| compound | space group | theory | energy of mixing from PtAuSn8 and PtAuGe8 in the C222 structure [meV/atom] |
|---|---|---|---|
| PtAuSnGe7 | P1 | DFT-PBEsol | 10.34 |